We ran PET-MAD-S 1.6 (machine-learned potential) on the point defect Pb_Sn in Cu3Au-type SnNi3 (site fraction 1/8) and found that its ΔE_sub is 1.3 eV.